* Rb-In compound RbIn4 (I4/mmm, #139): DFT-r2SCAN computed band gap 0.00 eV
* As1 F1 O5 Th2 (P-1, #2): DFT-HSE06 computed least direct gap 5.41 eV, computed band gap with spin-orbit coupling 5.38 eV
* Cu2 P2 Si2 Sr1 (Immm, #71), element: Sr: PET-MAD, harmonic (on a structure that the potential relaxed and DFT didn't) lowest optical phonon at Γ (negative if imaginary) by a learned potential 36 cm⁻¹, highest phonon at Γ without the LO shift by a learned potential 471 cm⁻¹, lowest phonon among the waves that double the cell (negative if imaginary) by a learned potential -30 cm⁻¹, most imaginary phonon (negative, or 0 if there is none) by a learned potential -38 cm⁻¹, top of the phonon spectrum by a learned potential 471 cm⁻¹
* C2 N2 Se2 Zn1 (P212121, #19): DD-RSH-CAM with spin-orbit coupling computed excess of the least direct gap over the band gap by DD-RSH-CAM 0.00 eV